Calculated properties

NH2NH adsorbed on Ru(0001) precovered with 1.3 (Cp) per nm², 1.59 nm² cell
functional: rev-vdW-DF2
smallest bond length between N of the adsorbate and Ru of the surface: 2.12 Å
internal N-H bond length of the adsorbate: 1.03 Å
internal N-N bond length of the adsorbate: 1.45 Å